First-principles data

Ba2 Ca1 O3 (P-3m1), F in an interstitial position by r²SCAN -> interstitial fluorine binding energy 1.93 eV, ΔV on adding one F atom 29.0 Å³, change in total magnetic moment of the cell on adding one F atom 1 Bohr magnetons
Pb1 Te3 (P4/mmm), F in an interstitial position by r2SCAN+rVV10 -> interstitial fluorine binding energy 2.16 eV, ΔV on adding one F atom 78.0 Å³, change in total magnetic moment of the cell on adding one F atom 0.00 Bohr magnetons